Calculated properties

Crystal, Method, Remark, Harmonic free energy of adsorption at 10 Pa (200 °C) [eV], Harmonic free energy of adsorption at 10 Pa (300 °C) [eV], Harmonic free energy of adsorption at 10 Pa (400 °C) [eV]
Si(CH₃)₃(OC(CF₃)(CHC(CF₃)(O)))(ads) on Ru(0001), rev-vdW-DF2, this method missed its lab check on binding energies, -1.20, -0.86, -0.52